Calculated properties

r2SCAN gives Ta4Nb3Fe in P4/mmm a small-sphere absorption in water over the 400–700 nm range of 15 μm²/μm³ and a small-sphere absorption in water over the 700–1350 nm range of 4.0 μm²/μm³.